Within r2SCAN, iridium monosilicide in Pnma (MnP-type phase, cell edges b < a < c, stretched along [100] with zero transverse and shear stresses) is found to have a shortest interatomic distance d(Ir–Ir) at the highest stress for pairs that were neighbours before straining of 2.98 Å, a length of the longest original Ir–Ir bond at the stress maximum of 2.98 Å, a shortest interatomic distance d(Si–Si) at the highest stress for pairs that were neighbours before straining of 2.76 Å, a length of the longest original Si–Si bond at the stress maximum of 2.76 Å, a min. Ir-Si distance at max. stress (neighbors defined at zero strain) of 2.4 Å and a d_max(Ir–Si) at peak stress over pairs that are neighbors at zero strain of 2.60 Å.